Simulation summary

Task: estimate the transition-state theory on HSE06-D3(BJ)//r2SCAN+rVV10 result for the reaction OH* + HexSH → C6H13S* + H2O (HexSH = hexanethiol) on amorphous SiO2 with 4.1 OH per nm² (1.45 nm² cell, gas at 10 Pa) (remark: not checked against measurements; one patch of a glass that a learned potential made; the slab has a lower form).
Answer: Arrhenius activation energy for product desorption into the gas phase at 250 °C 0.25 eV and log10[k_des(product) (s⁻¹)] at 250 °C 11.9

Task: estimate the transition-state theory on r2SCAN+rVV10 result for the reaction OH* + ethanedithiol → C2H5S2* + H2O (ethanedithiol = 1,2-ethanedithiol) on amorphous HfO2 with 6.7 OH per nm² (1.19 nm² cell, gas at 10 Pa) (remark: not checked against measurements; one patch of a glass that a learned potential made; the product isn't quite the equation's).
Answer: Arrhenius activation energy for product desorption into the gas phase at 250 °C 0.47 eV, log10 of the pre-exponential factor for product desorption in s⁻¹ at 250 °C 16.6 and log10[k_des(product) (s⁻¹)] at 250 °C 12.1